DFT results

the second transition state in the aqueous cleavage of the Si-Si bond of SiH(OSiH3)2-SiH3 (a cluster model of silicon's native oxide) by water (helped by H3PO4), 3 further explicit waters, etchant at 1 mol/L, associative path; at this point: Si-Si breaks and 2 H transfers | B3LYP-D4/C-PCM | Si-Si distance (bond to the leaving group) 3.068 Å | magnitude of the imaginary frequency 131 cm-1